Calculations on tetragonal AgInSe2 with r2SCAN+rVV10 yield a minimum anti-site pair energy of 1.05 eV. Calculations on hexagonal Y6ZnBi2 (space group P-62m) with DFT-r2SCAN yield a minimum anti-site pair energy of 1.07 eV. With DFT-r2SCAN, we obtain for trigonal Fe3GaSi2 (space group P-3m1) (elements: metals) a minimum anti-site pair energy of -0.08 eV. Calculations on orthorhombic Na2AuAs (space group Cmcm) with DFT-r2SCAN yield a minimum anti-site pair energy of 1.49 eV. Calculations on SnSi23 (space group Pm-3n) with DFT-r2SCAN yield a minimum anti-site pair energy of 1.32 eV. With r2SCAN+rVV10, we obtain for AgCd2AlTe4 (space group I-4) (elements: metals) a minimum anti-site pair energy of 0.16 eV. Calculations on TcAl6 (space group Cmcm) with DFT-r2SCAN yield a minimum anti-site pair energy of 1.76 eV. Calculations on Ag2ZrTe3 (space group C2/m) with DFT-r2SCAN (remark: another defect is cheaper) yield a minimum anti-site pair energy of 1.39 eV. Calculations on Ca2CdSb2 (space group Pnma) with r2SCAN+rVV10 yield a minimum anti-site pair energy of 1.57 eV. With DFT-r2SCAN, we obtain for orthorhombic LiCaP (space group Pnma) a minimum anti-site pair energy of 1.34 eV. With DFT-r2SCAN, we obtain for orthorhombic Ca2Ge (remark: another defect is cheaper) a minimum anti-site pair energy of 5.07 eV. With DFT-r2SCAN, we obtain for orthorhombic Ag3Al (space group Pmmn) a minimum anti-site pair energy of 0.02 eV. With DFT-r2SCAN, we obtain for orthorhombic ZrSbSe (space group Pnma) (elements: metals) a minimum anti-site pair energy of 2.55 eV. With r2SCAN+rVV10, we obtain for monoclinic KTl2BS3 (space group P2_1/m) a minimum anti-site pair energy of 0.06 eV. Calculations on B2 ScMg with DFT-r2SCAN yield a minimum anti-site pair energy of 0.56 eV. Calculations on cubic AuGeTe (space group P2_13) (elements: metals) with r2SCAN+rVV10 yield a minimum anti-site pair energy of 0.59 eV. With DFT-r2SCAN, we obtain for orthorhombic SrLu2O4 (space group Pnma) a minimum anti-site pair energy of 1.93 eV. Calculations on monoclinic RhV2S4 (space group C2/m) with r2SCAN+rVV10 yield a minimum anti-site pair energy of 0.20 eV. With r2SCAN+rVV10, we obtain for HgCdTeSe (space group R3m) a minimum anti-site pair energy of 0.13 eV. With DFT-r2SCAN, we obtain for tetragonal BaGaN (space group P4/nmm) (elements: metals) a minimum anti-site pair energy of 2.39 eV. Calculations on hexagonal PaSc3 (space group P-6m2) with DFT-r2SCAN yield a minimum anti-site pair energy of 0.81 eV. Calculations on Heusler Co2VGa with DFT-r2SCAN yield a minimum anti-site pair energy of 1.39 eV. With DFT-r2SCAN, we obtain for orthorhombic Mn10Ge3Si3 (space group Amm2) (elements: metals) a minimum anti-site pair energy of -0.09 eV. With DFT-r2SCAN, we obtain for skutterudite CoSb3 a minimum anti-site pair energy of 5.25 eV.